Calculated properties

| Compound | Symmetry | Case | Functional | Remark | Result |
|---|---|---|---|---|---|
| Ag₃PS₃ | R3c, rhombohedral | - | PET-OMat-S (machine-learned potential) | - | Γ-point frequency of the computational cell's topmost phonon branch 412.7 cm-1 |
| CsScW₂O₈ (cesium scandium tungsten oxide) | P3̄m1, trigonal | - | GGA-PBE | - | Γ-point frequency of the computational cell's topmost phonon branch 981.1 cm-1 |
| MgZn₃O₄ (magnesium zinc oxide) | Pm3̄m, cubic | - | MACE-MPA-0+D3(BJ) (machine-learned potential) | - | Γ-point frequency of the computational cell's topmost phonon branch 465.1 cm-1; ΔE_mix vs. Fm3̄m MgO and Fm3̄m ZnO -3.843 meV per atom |
| PbSnSTe | Cm, monoclinic | - | GGA-PBEsol | - | Γ-point frequency of the computational cell's topmost phonon branch 162.9 cm-1 |
| half-Heusler LuAuSn | - | - | r2SCAN+rVV10 | - | Γ-point frequency of the computational cell's topmost phonon branch 162.8 cm-1 |
| cubic InN | - | - | GFN1-xTB (tight binding) | - | Γ-point frequency of the computational cell's topmost phonon branch 425.5 cm-1 |
| Hf₃P₂S₃ | P6̄2m, hexagonal | - | PET-OMAD-S (machine-learned potential) | - | Γ-point frequency of the computational cell's topmost phonon branch 407.9 cm-1 |
| PbGeSe₂ | P2₁/m, monoclinic | - | LDA | - | Γ-point frequency of the computational cell's topmost phonon branch 149.1 cm-1 |
| Zn₃HgTe₄ (zinc mercury telluride) | P4̄3m, cubic | - | GGA-PBEsol | - | Γ-point frequency of the computational cell's topmost phonon branch 180.3 cm-1; ΔE_mix vs. F4̄3m HgTe and F4̄3m ZnTe 10.32 meV per atom |
| ZnCdSeTe | Cm, monoclinic | - | Stillinger-Weber (force field) | - | Γ-point frequency of the computational cell's topmost phonon branch 300.7 cm-1; ΔE_mix vs. P3m1 Cd₂SeTe and P3m1 Zn₂SeTe 21.82 meV per atom |
| BaSrZnWO₆ | F4̄3m, cubic | - | GGA-PBEsol | - | Γ-point frequency of the computational cell's topmost phonon branch 834.3 cm-1 |
| CdHg3Te4 | P-43m | - | GGA-PBE | - | Γ-point frequency of the computational cell's topmost phonon branch 132.2 cm-1; ΔE_mix vs. F4̄3m HgTe and F4̄3m CdTe 3.195 meV per atom |
| In₂GeCl₃I₃ | R3m, rhombohedral | - | PET-OMat-S (machine-learned potential) | - | Γ-point frequency of the computational cell's topmost phonon branch 267.5 cm-1 |
| TlGaSe₂ (thallium gallium selenide) | I4/mcm, tetragonal | - | r²SCAN | - | Γ-point frequency of the computational cell's topmost phonon branch 273.4 cm-1 |
| chalcopyrite ZnGeP2 | I-42d | - | CHGNet 0.3.0 (machine-learned potential) | - | Γ-point frequency of the computational cell's topmost phonon branch 211.5 cm-1 |
| Si7Ge | P-43m | - | Tersoff (force field) | - | Γ-point frequency of the computational cell's topmost phonon branch 527.3 cm-1; ΔE_mix vs. Fd3̄m Ge and Fd3̄m Si 3.062 meV per atom |
| TlInPb₂I₆ (thallium indium lead iodide) | Amm2, orthorhombic | - | r²SCAN | - | Γ-point frequency of the computational cell's topmost phonon branch 103.9 cm-1 |
| zinc blende SnC | F4̄3m, cubic | - | GGA-PBEsol | - | Γ-point frequency of the computational cell's topmost phonon branch 633.8 cm-1 |
| LiCuInGaO₄ | P3m1, trigonal | - | MACE-MPA-0 (machine-learned potential) | - | Γ-point frequency of the computational cell's topmost phonon branch 836.2 cm-1 |
| Sr₂SeS | P4/mmm, tetragonal | - | GGA-PBE | - | Γ-point frequency of the computational cell's topmost phonon branch 177.7 cm-1; ΔE_mix vs. Fm3̄m SrS and Fm3̄m SrSe 14.31 meV per atom |
| SiSeS | - | nanosheet | r²SCAN | - | Γ-point frequency of the computational cell's topmost phonon branch 581.7 cm-1; enthalpy of mixing from the two-dimensional end members SiS₂ and SiSe₂ of the same structure type 3.877 meV per atom |
| Sn2GeN4 | P21/m | - | PET-OMat-S+D3(BJ) (machine-learned potential) | - | Γ-point frequency of the computational cell's topmost phonon branch 824.8 cm-1; ΔE_mix vs. P63/m Sn₃N₄ and P63/m Ge₃N₄ 34.02 meV per atom |
| SiGe₇ | P4̄3m, cubic | - | GGA-PBE | doubtful | Γ-point frequency of the computational cell's topmost phonon branch 343.1 cm-1 |
| Sr₃SnHfTiO₉ | Amm2, orthorhombic | - | MACE-MPA-0+D3(BJ) (machine-learned potential) | - | Γ-point frequency of the computational cell's topmost phonon branch 819.4 cm-1 |
| ZrAsPS₆ | Pm, monoclinic | - | r²SCAN | - | Γ-point frequency of the computational cell's topmost phonon branch 633.6 cm-1; ΔE_mix vs. P42/m ZrP₂S₆ and P42/m ZrAs₂S₆ 1.638 meV per atom |
| Pb2TeS | P4/mmm | - | GGA-PBEsol | - | Γ-point frequency of the computational cell's topmost phonon branch 109.3 cm-1 |
| Cs₂SnBr₅Cl | I4mm, tetragonal | - | LDA | - | Γ-point frequency of the computational cell's topmost phonon branch 268.2 cm-1; ΔE_mix vs. Fm3̄m Cs₂SnCl₆ and Fm3̄m Cs₂SnBr₆ 3.668 meV per atom |
| Cd3HgTe4 | P-43m | - | r²SCAN | - | Γ-point frequency of the computational cell's topmost phonon branch 144.1 cm-1; ΔE_mix vs. F4̄3m CdTe and F4̄3m HgTe 3.454 meV per atom |
| rock salt ScN | Fm3̄m, cubic | - | GGA-PBEsol | - | Γ-point frequency of the computational cell's topmost phonon branch 536.2 cm-1 |
| Ca₂TeSe | P4/mmm, tetragonal | - | PET-OMat-S (machine-learned potential) | - | Γ-point frequency of the computational cell's topmost phonon branch 202.3 cm-1; ΔE_mix vs. Fm3̄m CaSe and Fm3̄m CaTe 42.75 meV per atom |
| SrSnPb2 | P4/mmm | - | GGA-PBE | - | Γ-point frequency of the computational cell's topmost phonon branch 124.8 cm-1 |
| ScInGa₂O₆ (scandium indium gallium oxide) | R3, rhombohedral | - | GGA-PBE | - | Γ-point frequency of the computational cell's topmost phonon branch 607.9 cm-1; ΔE_mix vs. R3c ScGaO₃ and R3c InGaO₃ 5.267 meV per atom |